Task: estimate the hybrid DFT (HSE06) result for ordered Li$_3$As$_{0.5}$Sb$_{0.5}$ [P-6m2, no. 187].
Answer: unit-cell parameter a 4.506 Å, unit-cell parameter c 8.023 Å, mass density 2.805 g/cm^3 and mean nearest-neighbour distance 2.587 Å

Task: estimate the DFT (r2SCAN) result for CaSbO2Cl [P21/m] (+2% biaxial strain in the (001) plane).
Answer: unit-cell parameter a 6.581 Å, unit cell dimension b 4.102 Å, unit-cell parameter c 7.519 Å, mass density 3.883 g/cm^3, mean nearest-neighbour distance 2.232 Å and d$_{min}$(O–first shell) 1.957 Å

Task: estimate the DFT (r2SCAN) result for Ba$_2$LuAsO$_6$ [Fm-3m, no. 225].
Answer: unit-cell parameter a 8.133 Å, mass density 7.660 g/cm^3, mean nearest-neighbour distance 2.102 Å and mean interatomic distance between barium and its 12 nearest neighbouring atoms 2.881 Å

Q: What does hybrid DFT (HSE06) give for BaAg2SnS2Se2 [C2] (-1% biaxial strain in the (001) plane)?
A: The unit-cell parameter a is 10.78 Å, the unit cell dimension b is 7.365 Å, the unit-cell parameter c is 7.017 Å, the mass density is 5.349 g/cm^3, the mean nearest-neighbour distance is 2.568 Å and the d$_{min}$(Ag–first shell) is 2.472 Å.

Q: What does r²SCAN+rVV10 give for Hf$_3$S$_4$Se$_2$ [Cm, no. 8]?
A: The unit-cell parameter a is 13.60 Å, the unit cell dimension b is 3.671 Å, the unit-cell parameter c is 8.746 Å, the mass density is 6.488 g/cm^3, the mean nearest-neighbour distance is 2.564 Å and the β angle of the conventional unit cell is 105.5 deg.

Q: What does DFT (r2SCAN) give for CdAlSbSe [R3m, no. 160] (-2.4% biaxial strain in the (0001) plane)?
A: The unit-cell parameter a is 4.248 Å, the unit-cell parameter c is 21.58 Å, the mass density is 5.023 g/cm^3, the mean nearest-neighbour distance is 2.536 Å, the d$_{min}$(Se–first shell) is 2.421 Å and the d$_{max}$ from Se to its first coordination shell is 2.681 Å.

Task: estimate the DFT (r2SCAN) result for SrThBr6 [R-3] (+1% biaxial strain in the (0001) plane).
Answer: unit-cell parameter a 7.280 Å, unit-cell parameter c 20.11 Å, mass density 4.313 g/cm^3, mean nearest-neighbour distance 2.877 Å, d$_{min}$(Th–first shell) 2.850 Å and d$_{max}$ from Th to its first coordination shell 2.850 Å

Q: What does DFT (r2SCAN) give for Mg$_6$IrRh$_2$ [P-3m1, no. 164]?
A: The unit-cell parameter a is 4.491 Å, the unit-cell parameter c is 8.505 Å, the mass density is 6.078 g/cm^3 and the mean nearest-neighbour distance is 2.646 Å.

Q: What does DFT (r2SCAN) give for TaNbV$_3$ [Cm, no. 8] (at 3 GPa)?
A: The unit-cell parameter a is 9.835 Å, the unit cell dimension b is 3.106 Å, the unit-cell parameter c is 6.819 Å, the mass density is 9.430 g/cm^3, the mean nearest-neighbour distance is 2.597 Å and the d$_{min}$(Nb–first shell) is 2.642 Å.

Q: What does DFT (r2SCAN) give for A15 Nb$_3$Au?
A: The unit-cell parameter a is 5.214 Å, the mass density is 11.14 g/cm^3, the mean nearest-neighbour distance is 2.684 Å and the mean interatomic distance between gold and its 12 nearest neighbouring atoms is 2.915 Å.
Experiment gives it a = 5.203 Å (A15, arc-melted, annealed in vacuum 1 week at 1400 C).

Task: estimate the r²SCAN+D3(BJ) result for SnGe$_5$P$_6$ [Cm, no. 8] (at 3 GPa).
Answer: unit-cell parameter a 6.293 Å, unit cell dimension b 10.89 Å, unit-cell parameter c 7.646 Å, mass density 4.401 g/cm^3, mean nearest-neighbour distance 2.335 Å and d$_{min}$(Sn–first shell) 2.486 Å

Q: What does DFT (r2SCAN) give for BeO [Pm-3n]?
A: The unit-cell parameter a is 4.649 Å, the mass density is 2.480 g/cm^3, the mean nearest-neighbour distance is 1.644 Å, the d$_{min}$(O–first shell) is 1.644 Å and the d$_{max}$ from O to its first coordination shell is 1.644 Å.
Experimentally, BeO (P63mc) has a density of 3.03 g/cm³ (293 K).